Simulation summary

[scalar-relativistic ωB97M-V] free pair of neutral scandium and gold atoms, lowest state identified, spin-unrestricted SCF (remark: unlike r2SCAN's): number of unpaired electrons (nα − nβ) at r = 0.3 Å = 0.00, number of unpaired electrons (nα − nβ) at r = 1.8 Å = 0.00, number of unpaired electrons (nα − nβ) at r = 2 Å = 0.00
[HISS] monoclinic HfO2 (P21/c), Mn on Hf's site, net spin 3 μB at charge 0 and 4 μB at charge -1 (remark: such values missed their lab check): Franck–Condon energy EFC in final charge state 0, from the ground-state geometry of initial charge state -1 = 1.31 eV, HR factor, q = 0, starting at the q = -1 geometry = 30, accepting-mode phonon energy ħΩ for charge state 0, along the 0/-1 configuration coordinate = 39 meV, Franck–Condon energy EFC in final charge state -1, from the ground-state geometry of initial charge state 0 = 1.49 eV, HR factor, q = -1, starting at the q = 0 geometry = 36, accepting-mode phonon energy ħΩ for charge state -1, along the 0/-1 configuration coordinate = 38 meV
[rev-vdW-DF2] the reaction CF* → C* + F* on Ru(0001) (remark: this method missed its lab check): activation barrier relative to the adsorbed reactant = 0.97 eV
[rev-vdW-DF2//r2SCAN+rVV10] ZrCp(NMe2)3 adsorbed on hydroxylated hexagonal La2O3(0001), with 10.0 OH per nm², molecular adsorption, coverage 0.83 nm⁻² (remark: not checked against measurements; one of several forms of this termination; the surface is metastable, as it has a lower form): adsorbate binding energy Eb (more negative = stronger binding) = -0.99 eV